Mo (110), bare, reaction MoF6 → MoF4* + F* + F* at a full inhibitor layer of ethanol (bound by EtOH → C2H5O* + ½ H2; 5.9 per nm²), A = 1.54 nm², P = 10 Pa | transition-state theory on rev-vdW-DF2//r2SCAN+rVV10 (remark: not checked against measurements; an upper limit; the inhibitors move aside, over an unknown barrier; with estimated vibrations) | lg of the reactive collision probability at the surface at 400 °C: 0.0
TiN(111), with a full layer of O in the places of the next N, and H on one O in three, reaction O-H* + Mo(NtBu)2(NMe2)2 → O-Mo(NtBu)2(NMe2)* + HNMe2 (with further changes of bonds; Mo(NtBu)2(NMe2)2 = bis(tert-butylimido)bis(dimethylamido)molybdenum), 1.62 nm² cell, gas at 10 Pa | transition-state theory on r2SCAN+rVV10 (remark: this method missed its lab check on sticking probabilities; an upper limit; no saddle was found) | lg of the reactive collision probability at the surface at 250 °C: 0.0
Ru (0001), bare, reaction C4H11O3Si* + H2O → Si(nBu)(OH)3 + OH* at a full inhibitor layer of butyltrihydroxysilane (bound by Si(nBu)(OH)3 → SiC4H11O3* + ½ H2; 5.1 per nm²), A = 1.57 nm², P = 10 Pa | transition-state theory on optB88-vdW//r2SCAN+rVV10 (remark: r2SCAN+rVV10 missed its lab check on layers' densities and losses; a lower path may exist; an upper limit) | lg of the reactive collision probability at the surface at 250 °C: -9.6
W (110), bare, reaction Mo(CO)6 → Mo(CO)5* + CO* at a full inhibitor layer of aniline (bound by aniline → C6H6N* + ½ H2; 2.7 per nm²), less one molecule per cell,, A = 1.48 nm², P = 10 Pa | transition-state theory on rev-vdW-DF2//r2SCAN+rVV10 (remark: not checked against measurements; an upper limit; with estimated vibrations) | lg of the reactive collision probability at the surface at 250 °C: 0.0